DFT results

PBEsol+U predicts that a neutral O vacancy (site 1 of 2) in SrTiO3 (P4/mmm) (under +1.5% of biaxial strain in the (001) plane, 30-atom cell) (remark: doubtful) has a net spin moment of the cell of 1.969 μB.
WC gives a neutral native S interstitial in copper chromium sulfide CuCrS2 (#160) (28-site supercell) a net spin moment of the cell of 21 μB and a largest spin moment on one atom of 2.866 μB.
PBEsol+D3(BJ) gives a Bi-for-Te substitution in ordered In0.5Ga0.5Se0.75Te0.25 (#156) (1 out of 4) (remark: doubtful) a net spin moment of the cell of 0.332 μB and a largest spin moment on one atom of 0.062 μB.
r²SCAN gives a Cd-for-In substitution in ordered In0.5Al0.5N (#26) (at a (001) biaxial strain of +0.8% (ordered structure's axes), site fraction 1/8) a net spin moment of the cell of 0.994 μB and a largest spin moment on one atom of 0.123 μB.